Simulation summary

Within one-shot HSE06 on r2SCAN+rVV10 orbitals and geometries, a substrate-free ZrO2 film 5 cation layers thick, cut parallel to the (111) plane of the monoclinic P21/c crystal (at +1.5% biaxial strain, bare) (remark: this method missed its lab check; the k-mesh can miss a band edge) is found to have an ionisation energy (from the bulk band edge, mean of both faces) of 7.81 eV.
a freestanding Hf0.5Zr0.5O2 membrane with (110) faces and 8 cation layers, derived from the tetragonal P42/nmc polymorph (indexed on a 3.6 × 3.6 × 5.2 Å cell, Hf and Zr in alternate planes, in-plane lattice relaxed, with areas as cut, bare) was studied in one-shot HSE06 on r2SCAN+rVV10 orbitals and geometries (remark: this method missed its lab check; the k-mesh can miss a band edge), where its ionisation energy (from the bulk band edge, mean of both faces) equals 8.99 eV.
Within HSE06 on r2SCAN+rVV10 geometries, a substrate-free HfO2 film 3 cation layers thick, cut parallel to the (-111) plane of the monoclinic P21/c crystal (with 4 × (O replaced by 2 F) on each face per 44 Å² cell) (remark: not checked against measurements; the k-mesh can miss a band edge) is found to have an ionisation energy (mean of both faces) of 10.98 eV, an electron affinity (mean of both faces) of 4.61 eV and a theoretical band gap (counting any surface states) of 6.4 eV.